rutile TiO2 [P42/mnm], Tc on Ti's site, charge -1, spin 1, about D2h symmetry, nucleus: Ti with 6 O at 1.92 to 1.98 Å, 3.6 Å from the atom with the most spin, mean of 4 alike by HSE (remark: not checked against measurements) → ⁴⁷Ti quadrupolar coupling constant 12.8 MHz, EFG asymmetry parameter η 0.53